SmNiP [P63/mmc], (10-14) surface, no spin
functional: r2SCAN meta-GGA
work function: 3.4 eV

TiS(10-10) surface [P6<sub>3</sub>/mmc, #194]
functional: r2SCAN meta-GGA
work function: 3.9 eV

Ti<sub>5</sub>Si<sub>3</sub>(10-10) surface [P6<sub>3</sub>/mcm, #193]
functional: r2SCAN meta-GGA
work function: 4.6 eV
experimental value: Ti5Si3 (P63/mcm): work function 3.71 eV

ZrGeSb(001) surface [P4/nmm, #129]
functional: DFT (PBEsol)
work function: 4.8 eV

Sc4TaRu5 [P4/mmm], (110) surface
functional: r2SCAN meta-GGA
work function: 4.2 eV

Ga<sub>9</sub>Ir<sub>3</sub>Sm<sub>2</sub>(310) surface [Cmcm, #63]
functional: r2SCAN meta-GGA
work function: 3.6 eV

BiNdLi(112) surface [Pnma, #62]
functional: r2SCAN+rVV10
work function: 3.3 eV

In<sub>3</sub>AgSc<sub>4</sub>(111) surface [P4/mmm, #123]
functional: r2SCAN meta-GGA
work function: 3.8 eV

Al<sub>2</sub>GaMn(112) surface [I4/mmm, #139]
functional: r2SCAN meta-GGA
work function: 4.3 eV

Bi<sub>2</sub>Sc<sub>3</sub>S(010) surface [Immm, #71]
functional: r2SCAN meta-GGA
work function: 3.6 eV

NaCl-type BiLa(100) surface
functional: r2SCAN meta-GGA
work function: 3.8 eV

Zr<sub>3</sub>Si(210) surface [P4<sub>2</sub>/n, #86]
functional: r2SCAN+rVV10
work function: 3.7 eV

Zr<sub>2</sub>N(01-12) surface [P-3m1, #164]
functional: r2SCAN meta-GGA
work function: 3.1 eV

TiGe2 [P6222], (10-10) surface
functional: r2SCAN meta-GGA
work function: 4.0 eV

TaHf<sub>5</sub>Ge<sub>4</sub>(111) surface [P4/m, #83]
functional: r2SCAN meta-GGA
work function: 4.2 eV

AgHf<sub>2</sub>(332) surface [I4/mcm, #140]
functional: r2SCAN+rVV10
work function: 4.1 eV

Pt<sub>3</sub>Ru<sub>2</sub>(103) surface [I4/mmm, #139]
functional: r2SCAN meta-GGA
work function: 5.1 eV

Heusler AlCu<sub>2</sub>Sc(331) surface
functional: r2SCAN meta-GGA
work function: 3.6 eV

Y5Ge3 [P63/mcm], (11-22) surface
functional: r2SCAN meta-GGA
work function: 3.2 eV

Y2InSn3 [Cmmm], (130) surface
functional: r2SCAN meta-GGA
work function: 4.2 eV

Ta<sub>2</sub>TiB<sub>2</sub>(110) surface [P4/mbm, #127]
functional: r2SCAN meta-GGA
work function: 3.6 eV

C15 V<sub>2</sub>Ta(211) surface
functional: DFT-LDA
work function: 4.3 eV

C40 TaSi<sub>2</sub>(10-11) surface [P6<sub>4</sub>22, #181]
functional: r2SCAN meta-GGA
work function: 4.7 eV
experimental value: TaSi2 (P6222): work function 4.71 eV (298 K)

Sn<sub>4</sub>RhSr(112) surface [Cmcm, #63]
functional: RPBE
work function: 3.7 eV